Simulation summary

When Ba3NF3 in P21/m is calculated with HSE, the formation energy is -2.72 eV per atom.
When Mg2ScNbO6 in Fm-3m is calculated with HSE, the density is 3.791 g/cm³, the mean distance to the nearest neighbour is 2.118 Å, the lattice constant a is 7.910 Å and the mean distance from the Mg site to its 12 nearest neighbours is 2.797 Å.
We ran r²SCAN+SOC on HfPdCuSn2 in I-4m2 and found that its density of states within about 0.2 eV of the Fermi level is 0.358 states/eV per atom.
We ran r²SCAN on MoCu2 in Cmcm (on the lattice of TiCu2) and found that its calculated band gap is 0.00 eV.
We ran GGA-PBEsol on rhombohedral MgZnO₂ in R3m (-4.5% uniaxial strain along [11-20]) and found that its energy relative to the unstrained cell is 10.12 meV/atom and its uniaxial stress, positive in tension is -6.093 GPa.
We ran GGA-PBEsol on trigonal Ba₂MgAu in P3m1 and found that its bulk modulus is 14 GPa.
When triclinic AgPbAsO₄ in P-1 is calculated with HSE (remark: doubtful: it includes the strain energy of another functional's geometry), the formation energy is -1.08 eV per atom.
We ran MACE-MPA-0 (machine-learned potential) on tetragonal MnFe₂Pt in I4/mmm (remark: not the ground state; doubtful: it relaxed to a cell whose proportions differ from the given one's by over 8%) and found that its formation energy is -0.13 eV per atom.